Computed values

BaPdP (110) (I4_1md, no. 109), thickness t = 12.4 Å; HSE12; theoretical band gap: 0.00 eV
NiV2S4 (001) (C2/m, no. 12), thickness t = 15.6 Å; HSE06; theoretical band gap: 0.00 eV